DFT results

Compound	Symmetry	Method	Remark	Result
BaSn2O3	C2/c	HSE06+SOC	-	undoped conductivity over relaxation time (900 K) 0.00031 ×10¹⁸ per Ω m s
As2SeS2	P2_1/c, monoclinic	r2SCAN+SOC	The undoped crystal's own electrons and holes change the coefficient by 10 μV/K or more up to 10¹⁸ per cm³ at 900 K, and the second set's often at heavier doping and lower temperature too. Those values hang on the gap, and on giving electrons and holes the same relaxation time. r2SCAN usually makes a gap too narrow. HSE06 gives these bands a gap of 1.80 eV	undoped conductivity over relaxation time (best conducting, 600 K) 4.3e-05 ×10¹⁸ per Ω m s; undoped conductivity over relaxation time (best conducting, 900 K) 0.0051 ×10¹⁸ per Ω m s; undoped conductivity over relaxation time (second, 600 K) 2.4e-05 ×10¹⁸ per Ω m s; undoped conductivity over relaxation time (second, 900 K) 0.0026 ×10¹⁸ per Ω m s; undoped conductivity over relaxation time (third, 600 K) 1.6e-05 ×10¹⁸ per Ω m s; undoped conductivity over relaxation time (third, 900 K) 0.0018 ×10¹⁸ per Ω m s
BaIrIn4	Pmma	HSE06+SOC	-	undoped conductivity over relaxation time (c, 300 K) 170 ×10¹⁸ per Ω m s; undoped conductivity over relaxation time (c, 600 K) 170 ×10¹⁸ per Ω m s; undoped conductivity over relaxation time (c, 900 K) 170 ×10¹⁸ per Ω m s
CdI2-type SnSe2	-	HSE06+SOC	-	undoped conductivity over relaxation time (a, 600 K) 0.00021 ×10¹⁸ per Ω m s; undoped conductivity over relaxation time (a, 900 K) 0.019 ×10¹⁸ per Ω m s; undoped conductivity over relaxation time (c, 600 K) 0.00013 ×10¹⁸ per Ω m s; undoped conductivity over relaxation time (c, 900 K) 0.011 ×10¹⁸ per Ω m s